Calculated properties

Cs2TcBr2Cl4 (C2/m) / r2SCAN+rVV10 / calculated E_gap 2.08 eV
SrMgSn (P63mc) / DFT (r2SCAN) / plasma frequency ωp 0.81 eV / vF,rms 3.69 ×10⁵ m/s / ρ0 × λ 290 ×10⁻¹⁶ Ω m² / plasma frequency along the direction where it is lowest 0.80 eV / max. plasma freq. 0.83 eV / best-axis ρλ 279 ×10⁻¹⁶ Ω m²
C24H28N2 (P-1) / r2SCAN+rVV10 / enthalpy of formation -0.05 eV atom⁻¹
Ca₃RhGa₂ (Pnma) / DFT (r2SCAN) / N_3d(EF) of Ca in states/(eV·Ca atom) 0.34 / N_4d(EF) of Rh in states/(eV·Rh atom) 0.46 / N_4s(EF) of Ga in states/(eV·Ga atom) 0.035 / N_4p(EF) of Ga in states/(eV·Ga atom) 0.87
La₂Ni₄InAs₃ (P4̄m2) / DFT (r2SCAN) / Ni–As nearest-neighbor distance 2.36 Å / Ni–In nearest-neighbor distance 2.53 Å / La–Ni nearest-neighbor distance 3.14 Å
MgHg₂CdS₄ (I4̄2m) / r2SCAN+rVV10 / rate of change of the band gap with pressure 37.6 meV/GPa / calculated ∂Eg/∂(ln V) -2.32 eV / calculated V(∂Eg^dir/∂V) -2.32 eV / modulus of hydrostatic compression 61.7 GPa
SrYSb (I4/mmm) / r2SCAN+rVV10 / magnetization M 0.25 μB per atom
K₂VSeS₂ (P1̄) / DFT (r2SCAN) / Eg (r2SCAN, no SOC) 0.82 eV
ZrGeSe₃S (Cmc2₁) / r2SCAN+rVV10 / per-atom electron population of the occupied Zr(4d) states 2.8 / per-atom electron population of the occupied Ge(4s) states 1.6 / occupied Ge 4s band center relative to the valence band maximum -8.09 eV / per-atom electron population of the occupied Ge(4p) states 2.2 / per-atom electron population of the occupied Se(4p) states 4.3 / occupied Se 4p band center relative to the valence band maximum -3.01 eV
Ca3Ge3Si (C2/m) / DFT (r2SCAN) / absorption cross section per unit volume of a small sphere in water from 400 to 700 nm 13 μm²/μm³ / absorption cross section per unit volume of a small sphere in water from 700 to 1350 nm 5.7 μm²/μm³
HgMnPoO₆ (P312) / hybrid DFT (HSE06) / calculated E_gap 1.40 eV
RbAgCu2Cl4 (I222) / r2SCAN+rVV10 / rate of change of the band gap with pressure -55.2 meV/GPa / calculated ∂Eg/∂(ln V) 0.96 eV / calculated V(∂Eg^dir/∂V) -0.61 eV / modulus of hydrostatic compression 17.4 GPa